With r2SCAN meta-GGA, we obtain for the (0001) surface of ZnMn4O8 [R-3m] (ending in Zn over 4 O) a work function Φ of 4.64 eV. With r2SCAN meta-GGA, we obtain for the (101) surface of P4RuSi4 [P1] (terminated by half a plane of P, with P and Si beneath) a work function Φ of 5.19 eV.